First-principles data

(100)-oriented Ge11C surface (space group C2), film 12.2 angstroms in thickness by HSE06 -> calculated band gap 0.00 eV
ScHf3Ir12 (space group P4/mmm), neutral He(i) defect, supercell size: 32 atoms by r²SCAN+SOC -> DOS within ~0.4 eV of EF 0.692 states/eV per atom
(010)-oriented Ti5In surface (space group Amm2), film 7.3 angstroms in thickness by LDA (remark: doubtful: it includes the strain energy of another functional's geometry) -> surface energy σ 1.95 J m⁻²
Co6NiGe4 (space group P3m1), neutral Co vacancy (site 5 of 6), 33-atom cell by PBEsol -> DOS within ~0.4 eV of EF 1.049 states/eV per atom, spin polarization near the Fermi level -28.52 %, total spin magnetic moment of the cell 7.474 Bohr magnetons, maximum spin magnetic moment on a single atom 1.015 Bohr magnetons